Calculated properties

Calculations on Si substituting for C (2-fold site) in K3CuC4N4 in R3c (1 in 8) with r²SCAN50 yield a calculated maximum gap around the Fermi energy of 7.503 eV and a calculated HOMO-LUMO energy gap ΔE_HL of 7.503 eV.
With WC, we obtain for a neutral missing calcium atom (v_Ca) (13-fold site) in intermetallic Ca6ZnAl in C2/m (32-atom host supercell, chemical potentials taken from the elemental phases) (remark: doubtful: it includes the strain energy of another functional's geometry) a defect formation enthalpy ΔH_f of 2.2 eV.
Calculations on a neutral indium-on-bismuth antisite (In_Bi) in intermetallic CuIn2Bi2 in C2/c (30-atom host supercell, chemical potentials taken from the elemental phases) with DFT (r2SCAN) yield a defect formation enthalpy ΔH_f of -0.2 eV.
Calculations on barium incorporated on the strontium sublattice (Ba_Sr) in strontium copper chromium arsenide (SrCuCrAs2) in I-4m2 (on 1 of 5 sublattice sites) with DFT (r2SCAN) yield an a of 4.074 angstrom, a unit-cell parameter c of 12.56 angstrom, a mean distance between the dopant and its 8 nearest neighbours of 3.390 angstrom and an atomic volume change ΔΩ/Ω_0 of 1.617 %.
Calculations on a neutral indium-on-gold antisite (In_Au) in intermetallic ScAuIn5 in P4/mmm (28-atom host supercell, chemical potentials taken from the elemental phases) with mBEEF (remark: doubtful: it includes the strain energy of another functional's geometry) yield a defect formation enthalpy ΔH_f of 1.6 eV.
Calculations on BiPbSbO6 in P312 with DFT (r2SCAN) yield a calculated energy band gap of 1.2 eV.
Calculations on Hf8InGa3C4 in Imm2 with DFT (PBEsol) yield a D(E) averaged from about 0.4 eV below to about 0.4 eV above E_F of 0.305 states/eV per atom and a formation energy referenced to the P63/mmc phases of Hf2GaC and Hf2InC of 5.835 meV/atom.
Calculations on cobalt nickel silicide (CoNi4Si10) in C2/m with hybrid DFT (HSE06) yield a D(E) averaged from about 0.4 eV below to about 0.4 eV above E_F of 0.166 states/eV per atom.
With HISS, we obtain for Se substituting for Te in Mg2Cd2S3Te in P3m1 (1 in 4) a calculated maximum gap around the Fermi energy of 1.657 eV and a calculated HOMO-LUMO energy gap ΔE_HL of 1.657 eV.
With DFT (PBEsol), we obtain for a neutral Cu vacancy (4-fold site) in UCu2Si2 in P4/nmm (30-atom cell, from the pure elements) a defect formation enthalpy ΔH_f of 1.4 eV.
Calculations on a neutral Te-on-Ag antisite (site 2 of 2) in Rb2Ag2ZrSe2Te2 in C2 (36-atom cell, from the pure elements) with PET-OMat-S (machine-learned potential) yield a defect formation enthalpy ΔH_f of 1.4 eV.
With DFT-LDA, we obtain for wurtzite BP (10-10) (16.5 Å thick) a valence band maximum below the vacuum level of 5.1 eV.
With DFT (r2SCAN), we obtain for intermetallic Ta3W2Mo3 (100) in Immm (8.0 Å thick) a D(E) averaged from about 0.2 eV below to about 0.2 eV above E_F of 0.785 states/eV per atom.
Calculations on ullmannite-type IrSbSe with hybrid DFT (HSE06) yield a volume of 20 Å^3/atom.
Calculations on ZnGaAlS4 in I-4 with DD-PBE0 yield a calculated maximum gap around the Fermi energy of 4.341 eV and a calculated HOMO-LUMO energy gap ΔE_HL of 4.341 eV.
Calculations on neutral boron in an interstitial position (B_i) in lanthanum rhodium germanide (La2RhGe) in Amm2 (24-atom host supercell, chemical potentials taken from the elemental phases) with PET-MAD-S 1.6 (machine-learned potential) yield a defect formation enthalpy ΔH_f of -0.1 eV.